DFT results

Rb$_2$PmBiS$_4$ (space group P2/m, no. 10) by r²SCAN+rVV10 → electron density of states mass 0.63 m_e, effective density of conduction states at 300 K 1.3e+19 per cm³, distance to the next conduction band 0.37 eV, hole mass 0.79 m_e, hole density of states mass 1.2 m_e, effective density of valence states at 300 K 3.5e+19 per cm³